DFT results

At the r²SCAN+rVV10 level, titanium diffusion in the Cu lattice (remark: the same calculation in r2SCAN missed its lab check) shows a migration barrier of the pair of substitutional Ti and a vacancy on Cu sites of 0.75 eV.
According to RPBE//r²SCAN+rVV10, the reaction OMe* → O* + CH3* (ligand's decomposition on a metal; following MeOH → OMe* + H) on clean cobalt (0001) surface (cell cross-section 0.84 nm² parallel to the surface) (remark: not checked against measurements) has a reaction energy of -0.11 eV.
According to DD-RSH-CAM, fluorine on the selenium site (F_Se) in cristobalite-like germanium diselenide in I-42d has a distance from the F atom to its nearest neighbour, Ge (charge -3) of 1.73 Å and a displacement of the F atom from the lattice site (charge -3) of 1.18 Å.
According to r²SCAN on HSE06 geometries, technetium on the silicon site (Tc_Si) in α-quartz silicon dioxide (charge +1, spin 1, about C2 symmetry, nucleus: Si with 4 O at 1.59 to 1.67 Å, 3.21 Å from the atom with the most spin, mean of 2 alike) has a net spin on the atom (in its Voronoi cell) of 0.008 electrons.
At the HSE06 level, niobium on the gallium site (Nb_Ga) in β-gallium(III) oxide in C2/m (octahedral Ga site, charge state +1, 1 unpaired electron) shows a distance from Nb to O (the nearest O) of 1.97 Å, a stretching force constant between Nb and O (the nearest O) of 9.9 eV/Å², a distance from Nb to O (the 2nd to 3rd nearest O) of 2.00 Å, a stretching force constant between Nb and O (the 2nd to 3rd nearest O) of 10.5 eV/Å², a distance from Nb to O (the 4th nearest O) of 2.04 Å and a stretching force constant between Nb and O (the 4th nearest O) of 6.1 eV/Å².
According to PBEsol, a single V adatom on monolayer WS2 (remark: the same calculation in r2SCAN+rVV10 missed its lab check on metal adatoms; a closer site of lower spin may have been missed) has an adsorption energy from the free atom (negative if bound) of -2.494 eV.
At the r²SCAN+rVV10 level, SiHMe3 adsorbed on fluorinated bixbyite Y2O3(111), with 3.1 bridging F per nm² (adsorbed without dissociation, 0.52/nm²) shows a net Bader charge on the adsorbate of -0.02 e and a vacuum level shift on adsorption of -0.29 eV.
According to LDA, lutetium-doped HfO2 in the polar Pca2_1 phase, Lu on 6.25% of cation sites with compensating V_O on 1.56% of O sites ((111) film, 0% biaxial strain, Hf30Lu2O63 SQS cell, homogeneous polarization switching via the tetragonal phase) (remark: the same calculation in r2SCAN+rVV10 missed its lab check; real films switch at far lower fields) has an intrinsic coercive field from the path's steepest slope (forward) of 14.3 MV/cm and an intrinsic coercive field from the path's steepest slope (backward) of 13.7 MV/cm.